Calculations on the conversion of adsorbed N2O to adsorbed N2 plus adsorbed oxygen on Ir(111) covered beforehand by 1.9 hfac per nm² (1.61 nm² cell, hfac: hexafluoroacetylacetonate) with rev-vdW-DF2 (remark: not checked against measurements) yield a reaction energy relative to isolated adsorbed species, without coadsorbate interactions of -2.14 eV.